Simulation summary

| Compound | Symmetry | Case | Theory | Calculated gap at face [eV] |
|---|---|---|---|---|
| rhombohedral Ge<sub>3</sub>As<sub>2</sub>Se<sub>6</sub> | R-3m, No. 166 | (01-111)-oriented surface, top layer Se, then Ge<sub>3</sub>As<sub>2</sub>Se<sub>4</sub> | r2SCAN+rVV10 | 0.39 |
| monoclinic Sr<sub>2</sub>CaSnTe<sub>4</sub> | P2/m, No. 10 | (001)-oriented surface, top layer a half-occupied layer of SrSn, then 2 Te | r2SCAN+rVV10 | 1.80 |
| monoclinic Bi<sub>2</sub>AsS<sub>2</sub> | C2/m, No. 12 | (20-1)-oriented surface, top layer Bi, then S | r2SCAN+rVV10 | 0.45 |
| triclinic Bi<sub>2</sub>AlSe<sub>2</sub>BrCl<sub>4</sub> | P-1, No. 2 | (010)-oriented surface, top layer a half-occupied layer of Br, then Cl | r2SCAN+rVV10 | 1.47 |